Simulation summary

monoclinic ordered Si0.5Ge0.5O2 [C2/c] by CAM-B3LYP+SOC (remark: doubtful: it includes the strain energy of another functional's geometry) → energy relative to the composition-weighted average of SiO2 and GeO2 in their C2/c forms 8.250 meV/atom